Computed values

According to HSE06, ordered Ga0.75Al0.25P0.5Sb0.375As0.125 in Cm, no. 8 has an electron effective mass of 0.20 electron masses.
At the PBEsol level, the ordered In0.5Al0.5S (100) surface in C2, no. 5 (10.0 Å film) shows an electron affinity of 3.3 eV.